Calculated properties

With r²SCAN+rVV10 with HSE06 band edges, we obtain for rhombohedral Ga<sub>2</sub>O<sub>3</sub>(01-12) on MgS(100) a valence offset (film less substrate) of -1.34 eV and a conduction offset (film less substrate) of -0.542 eV.
With r²SCAN+rVV10, we obtain for the CaTiO<sub>3</sub>(100)/Ca<sub>2</sub>Nb<sub>2</sub>O<sub>7</sub>(110) interface a work of separation of 0.815 J/m², a shortest distance across of 2.17 Å and an interface dipole of 0.405 eV.
With r2SCAN, we obtain for Ta3Co on amorphous SiO2 (remark: a learned potential made the glass) an effective work function of 3.90 eV, a work function of the parted electrode of 4.03 eV and a unrelaxed work of separation of 2.17 J/m².
Calculations on the TiIr<sub>3</sub>(100)/Cu(100) interface with r²SCAN+rVV10 yield a work of separation of 3.96 J/m², a shortest distance across of 2.43 Å and a contact potential of 0.646 eV.